Within HSE06-D3(BJ)//r²SCAN+rVV10, the reaction O-AlH2(NEtMe2)* + O3 → O-AlH(NEtMe2)(OOOH)* (oxidant's insertion; following O-H* + AlH3(NEtMe2) → O-AlH2(NEtMe2)* + H2; the grafted Al is bonded to one O of the surface) on α-cristobalite SiO2(101) surface with a single-silanol density of 4.9 nm⁻² (1.63 nm² cell) (remark: not checked against measurements) is found to have an adsorption energy before reaction (negative if bound) of -0.26 eV, a reaction energy (from the separated reactants to the product) of -4.16 eV and a reaction energy (from the separated reactants to the product, at the best site found) of -4.34 eV.